Computed values

With HSE, we obtain for In2AlP2As (P1) a calculated band gap of 1.72 eV.